rev-vdW-DF2//r2SCAN+rVV10 predicts that the reaction [C5H7O2]* + Zr(NMe2)4 → NMe2* + [C5H7O2]Zr(NMe2)3* (Zr(NMe2)4 = tetrakis(dimethylamido)zirconium) at a full inhibitor layer of acetylacetone (enol) (bound by Hacac → C5H7O2* + ½ H2; 2.7 per nm²) on bare Cu(111) (1.48 nm² cell) (remark: not checked against measurements; a product has no bond to the surface, and might desorb) has an adsorbed-product state energy with respect to the isolated reactants of -1.59 eV.

optB88-vdW//r2SCAN+rVV10 gives the reaction MoOCl4 → MoOCl3* + Cl* on amorphous TiO2 with 4.1 OH per nm² (1.46 nm² cell) (remark: not checked against measurements; one patch of a glass that a learned potential made) an adsorbed-product state energy with respect to the isolated reactants of -1.53 eV.

rev-vdW-DF2 predicts that the reaction cyclo[CH2CH2CHCHCH]* → CpH* + H* on Si-terminated C54-TiSi2(111) (remark: not checked against measurements) has a surface reaction energy ΔE, each adsorbate in its own cell of 0.25 eV.

optB88-vdW//r2SCAN+rVV10 gives the reaction Ru(chd)(CO)3 → C9H7O3Ru* + H* (by C-H scission; Ru(chd)(CO)3 = tricarbonyl(1,3-cyclohexadiene)ruthenium) on clean ruthenium (0001) surface (1.01 nm² supercell) (remark: not checked against measurements) an adsorbed-product state energy with respect to the isolated reactants of -2.72 eV.

optB88-vdW//rev-vdW-DF2 predicts that the reaction (Cp)* → cyclo[CCHCHCHCH]* + H* on Si-terminated CoSi2(111) (remark: not checked against measurements) has a surface reaction energy ΔE, each adsorbate in its own cell of -0.13 eV.

r2SCAN+rVV10 gives the reaction [C2H3O2]* + MoOCl4 → Cl* + [C2H3O2]MoOCl3* at a full inhibitor layer of acetic acid (bound by AcOH + OH* → C2H3O2* + H2O; 5.4 per nm²) on amorphous Al2O3 with 7.2 OH/nm² (1.11 nm² supercell) (remark: not checked against measurements; one patch of a glass that a learned potential made; other bonds change too; the reference layer relaxed to a lower form; the slab has a lower form) an adsorbed-product state energy with respect to the isolated reactants of 0.36 eV.

RPBE//rev-vdW-DF2 predicts that the reaction SiCl* + H* → HCl* + Si* on Ni-terminated δ-Ni2Si(100) (axes b < a < c) (remark: not checked against measurements; the surface itself rearranges) has a surface reaction energy ΔE, each adsorbate in its own cell of 0.97 eV.

r2SCAN+rVV10 predicts that the reaction Mo(MeCp)(CO)2(NO) → MoC8H7NO3* (in which the surface's Si-Si bond parts; Mo(MeCp)(CO)2(NO) = dicarbonyl(methylcyclopentadienyl)(nitrosyl)molybdenum) on H-terminated Si(100)-(2×1), one H per surface dimer atom (1.18 nm² supercell) (remark: not checked against measurements; other bonds change too) has an adsorbed-product state energy with respect to the isolated reactants of -0.89 eV.

r2SCAN+rVV10//rev-vdW-DF2 gives the reaction AlH3(N(CH3)3)* → AlH3* + N(CH3)3* on Mo(110) (remark: this method puts whole depositions too far uphill) a surface reaction energy ΔE, each adsorbate in its own cell of 0.66 eV.

optB88-vdW//rev-vdW-DF2 predicts that the surface reaction MoCl2* + H* → MoCl* + HCl* on the Si-terminated Mo5Si3(110) surface (remark: this method puts whole depositions too far uphill) has a surface reaction energy ΔE, each adsorbate in its own cell of 2.11 eV.

RPBE//rev-vdW-DF2 gives *AlH(CH3)I → *Al(CH3)I + *H on theta-CuAl2(001) (Al-terminated) (remark: this method puts whole depositions too far uphill) a surface reaction energy ΔE, each adsorbate in its own cell of 0.17 eV.

RPBE//rev-vdW-DF2 gives the reaction SiCH3* → CH3* + Si* on Si-terminated MnP-type RhSi(011) (axes b < a < c) (remark: not checked against measurements) a surface reaction energy ΔE, each adsorbate in its own cell of -0.15 eV.

HSE06-D3(BJ)//r2SCAN+rVV10 predicts that the reaction O-H* + O-Hf(MeCp)2(OMe)* → (O)2Hf(MeCp)2* + MeOH (later ligand exchange; following O-H* + Hf(MeCp)2Me(OMe) → O-Hf(MeCp)2(OMe)* + CH4; the grafted Hf is bonded to one O of the surface) on hydroxylated m-HfO2(-111) (2.3 terminal OH nm⁻², 2.3 bridging OH nm⁻²) (1.31 nm² surface cell) (remark: not checked against measurements; other bonds change too) has an overall reaction energy, products separated of 1.91 eV, an energy change of reaction up to the adsorbed products of 1.34 eV and an E_des of the gaseous product of 0.57 eV.

r2SCAN+rVV10 gives the reaction GeH3* → GeH2* + H* (decomposition of an adsorbed fragment; the group's H moves to a surface Ge atom that is three or more bonds from its site, and its Ge atom bonds to a surface Ge atom that is two bonds from its site) at the two atoms of one dimer (Ge-GeH3 and Sn-H) on (001)-(2×1) surface of Ge, clean away from the reaction site (2.56 nm² surface cell) (remark: not checked against measurements) a reaction energy for forming the product at the most favourable site found of -0.38 eV.

RPBE//rev-vdW-DF2 gives the dissociation of SiH3CH3* into SiH2CH3* and H* on the Si-terminated TiSi(210) surface (lattice parameters b < c < a) (remark: not checked against measurements) a surface reaction energy ΔE, each adsorbate in its own cell of -0.12 eV.

HSE06-D3(BJ)//r2SCAN+rVV10 predicts that the etch step (*Ge)(*Si)SiCl2 → the surface without it + SiCl2(g) (SiCl2 leaving; once the site has reacted with 1 Cl2) on Si0.5Ge0.5(100) 2×1 with a single Cl bonded to each dimer atom (1.22 nm² surface cell) (remark: not checked against measurements; includes the strain of a crowded layer; one random arrangement of the alloy) has a ΔE to the adsorbed final state, prior to desorption of 1.73 eV.

r2SCAN+rVV10 predicts that the reaction HfCp(NMe2)3 → C11H22HfN3* + H* (by C-H scission; HfCp(NMe2)3 = (cyclopentadienyl)tris(dimethylamido)hafnium) at a full inhibitor layer of trimethoxy(phenyl)silane (bound by SiPh(OMe)3 → SiC9H13O3* + ½ H2; 1.3 per nm²), less one molecule per cell, on clean tungsten (110) surface (1.48 nm² supercell) (remark: not checked against measurements; a spectator ligand has slipped on or left its metal) has an adsorbed-product state energy with respect to the isolated reactants of -2.63 eV.

optB88-vdW//r2SCAN+rVV10 gives the reaction O-H* + Si2Cl6 → O-SiCl3* + SiHCl3 on methylated amorphous SiO2 with 2.8 Si-CH3/nm² and 1.4 OH/nm² (model of SiOCH) (1.45 nm² supercell) (remark: not checked against measurements; one patch of a glass that a learned potential made; the slab may have a lower form) an adsorbed-product state energy with respect to the isolated reactants of -2.17 eV, a ΔE_r for non-interacting reactants going to non-interacting products of -1.44 eV and a product desorption energy of 0.74 eV.

HSE06-D3(BJ)//r2SCAN+rVV10 gives the ligand transfer F* + Hacac → acac* + HF, which hands acac to a top Al atom (originally bonded to 4 F and 2 O) on a-AlOF (1.39 nm² surface cell) (remark: not checked against measurements; one site of one small amorphous model; other bonds change too; the starting site has a lower form) a reaction energy to the adsorbed products, referenced to the separated reactants, excluding desorption of 0.61 eV.

r2SCAN+rVV10 predicts that the reaction HfCp(OMe)3 → Hf(C5H5)(OMe)2* + OMe* (HfCp(OMe)3 = (cyclopentadienyl)trimethoxohafnium) on clean TiN(100) (1.16 nm² supercell) (remark: not checked against measurements) has an adsorbed-product state energy with respect to the isolated reactants of -2.68 eV.

optB88-vdW//rev-vdW-DF2 gives H atom transfer from adsorbed AlH3Br to the Al-terminated Al3Ta(110) surface, leaving AlH2Br* (remark: this method puts whole depositions too far uphill) a surface reaction energy ΔE, each adsorbate in its own cell of 0.12 eV.

r2SCAN+rVV10//rev-vdW-DF2 predicts that Al(C2H5)3I* -> Al(C2H5)3* + I* on γ-TiAl(110) with Al termination (remark: this method puts whole depositions too far uphill; the slab's lower magnetic state isn't used) has a surface reaction energy ΔE, each adsorbate in its own cell of -0.32 eV.

r2SCAN on r2SCAN+rVV10 geometries gives the reaction La-O + HF → La-F + H-O of one molecule with one La-O bond in amorphous LaAlO3 (at one 2.5 Å bond picked as typical, with the attacked La bonded to 8 O, and the leaving O to 1 Al and 3 La at angles of 92°, 98° and 104° to the bond) (remark: the same calculation in r2SCAN+rVV10 missed its lab check on reaction energies; a learned potential made the glass; other bonds change too; the search is unsure in glasses with a metal; the molecule falls apart with no barrier) an energy change on reaction, starting from the free gas and the gas-free glass (negative when favoured) of -0.95 eV.

RPBE//rev-vdW-DF2 predicts that the reaction HiPr-amd* → iPr-amd* + H* on Co(0001) (HiPr-amd: N,N'-diisopropylacetamidine, iPr-amd: N,N'-diisopropylacetamidinate) (remark: not checked against measurements) has a surface reaction energy ΔE, each adsorbate in its own cell of -0.56 eV.

rev-vdW-DF2 gives the surface reaction SiI3CH3* → SiI2CH3* + I* on the Si-terminated PtSi(011) surface (axes b < a < c) (remark: not checked against measurements) a surface reaction energy ΔE, each adsorbate in its own cell of -1.60 eV.

r2SCAN+rVV10//rev-vdW-DF2 predicts that Cl atom transfer from adsorbed AlCl3F to the Al-terminated RuAl(100) surface, leaving AlCl2F* (remark: this method puts whole depositions too far uphill) has a surface reaction energy ΔE, each adsorbate in its own cell of 0.13 eV.

r2SCAN+rVV10//rev-vdW-DF2 predicts that the reaction CH2CHCHCH2* + O* → CH2CHCCH2* + OH* on Rh(111) (remark: not checked against measurements; the slab's lower magnetic state isn't used) has a surface reaction energy ΔE, each adsorbate in its own cell of 0.23 eV.

RPBE//rev-vdW-DF2 gives the reaction Ta(CH3O)(NH)* → Ta(CH3OH)N* on N-terminated ε-TaN(10-11) (remark: this method puts whole depositions too far uphill) a surface reaction energy ΔE, each adsorbate in its own cell of 1.49 eV.

optB88-vdW//rev-vdW-DF2 predicts that the dissociation of adsorbed CH3NHCH2CH into adsorbed CH3NCH2CH and H on the Ni/Si-terminated NiSi(111) surface (remark: not checked against measurements) has a surface reaction energy ΔE, each adsorbate in its own cell of -0.51 eV.

r2SCAN+rVV10 predicts that the reaction N-H* + AlCl3 → N-AlCl2* + HCl on amorphous Si3N4 with surface densities of 4.3 NH2 and 4.3 NH per nm² (1.16 nm² supercell) (remark: not checked against measurements; its edge-sharing tetrahedra may be unusually reactive; one patch of a glass that a learned potential made; the slab has a lower form) has a ΔE_r for non-interacting reactants going to non-interacting products of -0.98 eV.

optB88-vdW//rev-vdW-DF2 predicts that the elementary step MoCl5* + * → MoCl4* + Cl* on tetragonal MoSi2(112) with Si termination (remark: this method puts whole depositions too far uphill) has a surface reaction energy ΔE, each adsorbate in its own cell of -0.58 eV.

rev-vdW-DF2 on r2SCAN+rVV10 geometries predicts that the reaction Si-O + HF → Si-F + H-O of one molecule with one Si-O bond in porous low-k organosilicate glass (SiCOH) with two methyl groups per three Si atoms (simulated as Si27C18O45H54) (one site picked for a low-lying TS, d(Si–O) = 1.64 Å, ∠Si–O–Si = 128°, attacked Si bound to 3 O + 1 C, leaving O to 2 Si) (remark: the same calculation in r2SCAN+rVV10 missed its lab check on reaction energies; the glass is a bond-switching model) has an energy change on reaction, starting from the free gas and the gas-free glass (negative when favoured) of -0.59 eV.